| formula | space group | method | size of the Co NMR quadrupolar coupling CQ [MHz] | highest pure quadrupole resonance frequency of cobalt [MHz] | main component Vzz of the EFG tensor at Se [×10²¹ V/m²] | η of the EFG at Se |
|---|---|---|---|---|---|---|
| ThCr2Si2-type Co2RbSe2 | #139 | r²SCAN | 89.4 | 18.8 | -8.63 | 0.91 |